First-principles data

Ag1 Cu2 P1 S4 (Pmn21), +1.6% biaxial strain in the (001) plane by r2SCAN => energy relative to the unstrained cell 3.969 meV/atom, mean in-plane stress, positive in tension 2.114 GPa
Ge2 P3 Sb1 Zn2 (C2), -3.6% uniaxial strain along [010] by PBEsol (remark: without LO-TO splitting) => top optical phonon 369 cm-1
Hf1 K2 O6 Ru1 (Fm-3m) by PBEsol+DMFT => largest lasting moment of a d shell in the paramagnet 1.137 μB, largest instantaneous moment of a d shell 1.987 μB, mass enhancement of the quasiparticles 1.970
Ca1 O3 Ta1 (R3c) by PBEsol => density of states within about 0.2 eV of the Fermi level 0.313 states/eV per atom, shear modulus (Hill average) 54.64 GPa, Young's modulus (Hill average) 147.6 GPa, elastic constant C11 293.2 GPa, elastic constant C12 154.1 GPa, elastic constant C13 149.5 GPa
Au2 Lu1 Si2 (I4/mmm) by HSE06 => computed band gap 0.00 eV
F6 Mo1 Sr1 (P312) by LDA => energy of formation -3.23 eV/atom
LiHfPtGa (F-43m) by r2SCAN => mean lattice thermal conductivity at 300 K 12.39 W/(m K), mean lattice thermal conductivity at 300 K with a single isotope of each element 12.70 W/(m K)
Ag4 Pd1 Sc1 (F-43m) by vdW-DF2 => computed band gap 0.00 eV
Al2 As3 In3 Sb2 (R3m) by r2SCAN => lattice constant a 4.331 Å, lattice constant c 53.15 Å, density 5.000 g/cm³, mean distance to the nearest neighbour 2.597 Å, shortest distance from Sb to its first shell of neighbours 2.657 Å, longest distance from Sb to its first shell of neighbours 2.834 Å
MgSiO3 ilmenite, +0.75% uniaxial strain along [1-100] by M06 => computed band gap 9.11 eV; vs measured: unstrained MgSiO3 (enstatite, Pbca): band gap 8.8 eV (300 K, normal-incidence specular reflectance)
Ga2 Pt2 Sc1 Zn2 (R-3m) by PBEsol => lowest optical phonon at the zone centre (negative if imaginary) 70.36 cm⁻¹, resistivity from phonons at 300 K (in the basal plane) 12.50 μΩ cm, resistivity from phonons at 300 K (along c) 51.83 μΩ cm, electron-phonon coupling constant λ 0.438, electrons' mean free path at 300 K 7.818 nm
Cs1 Nb1 O3 (R3m) by LDA => lowest optical phonon at the zone centre (negative if imaginary) 163.2 cm⁻¹, mean electronic relative permittivity 5.349, long-wavelength refractive index (mean over directions) 2.313, birefringence (extraordinary less ordinary index) -0.160
Al3 As4 Ga1 (P-43m), +1.5% biaxial strain in the (001) plane by r2SCAN (remark: without LO-TO splitting) => top optical phonon 376 cm-1
Ca4 Cl5 Sb1 (Immm) by rMS-RPBEl (remark: doubtful) => mean electron mass 0.52 m_e
Au1 In1 Ni2 (P4/mmm) by WC => volume 14.4 Å³/atom
Hg1 S3 Te1 Zn3 (R3m), +1.6% uniaxial strain along [1-100] by r2SCAN (remark: without LO-TO splitting) => top optical phonon 326 cm-1
Cd4 Mg1 Se5 (I-4) by r²SCAN+SOC => volume 28.3 Å³/atom
Ca1 Sn2 (Cmcm) by r2SCAN => computed band gap 0.00 eV
Ca5 S4 Se1 (C2/m) by PBEsol => hole mass (harmonic mean over directions) 0.495 m_e, shear modulus (Hill average) 40.36 GPa, Young's modulus (Hill average) 98.72 GPa, Poisson's ratio (Hill average) 0.223, longitudinal speed of sound in a polycrystal 6.191 km/s
Ga1 In2 Se3 (C2/m) by LDA => mean electron mass 0.14 m_e
Fe7 Mn2 (P-31m) by TM (remark: not the ground state; doubtful: the cells may be in different spin or electronic states, so their differences needn't come from the stated change) => volume 10.1 Å³/atom
In1 Pd1 Sb1 (P4/nmm) by OFR2 => volume 22.3 Å³/atom
Cu1 Ni2 Sn1 (I4/mmm), -2% biaxial strain in the (001) plane by HSE06 (remark: doubtful: it relaxed to a cell whose proportions differ from the given one's by over 8%) => density of states within about 0.2 eV of the Fermi level 0.443 states/eV per atom, mean Fermi velocity 7.033 10⁵ m/s, energy relative to the unstrained cell 2.775 meV/atom, mean in-plane stress, positive in tension 0.115 GPa
antiperovskite Cr3PtN by RPA@r²SCAN (remark: not the ground state; doubtful) => energy of formation -0.38 eV/atom
Al1 In1 Li2 S4 (I-4) by r2SCAN => hole mass (harmonic mean over directions) 0.908 m_e, highest zone-centre vibration of the computed cell 432.7 cm⁻¹
NaAgGa2S4 (I-4) by LDA => volume 21.1 Å³/atom
Bi2 Se5 (C2/m) by HSE06+D3(BJ) => density of states within about 0.2 eV of the Fermi level 0.033 states/eV per atom
BaSrAg2S2Se (Cm), at 1 GPa by r2SCAN => longest distance from Se to its first shell of neighbours 3.219 Å, change in volume -2.047 %
Ag1 Al1 Se1 Te1 (I212121) by r2SCAN => mean electron mass 0.16 m_e
Ag1 Ca1 Si2 Zn1 (I-4m2) by PBEsol => bulk modulus 85 GPa
Al2 Y3 Zn1 (P4/mmm) by r2SCAN => volume 23.2 Å³/atom
Cu6 Nb1 Ti1 (P4/mmm) by SevenNet-0 (machine-learned potential) => shear modulus (Hill average) 27.79 GPa, Young's modulus (Hill average) 78.49 GPa, elastic constant C11 198.8 GPa, elastic constant C12 102.5 GPa, elastic constant C13 144.1 GPa, elastic constant C33 160.0 GPa